{"formula": "In₃As₂Sb", "sg": "Pmm2", "xc": "r²SCAN+SOC", "theoretical gap between filled and empty levels [eV]": 0.038}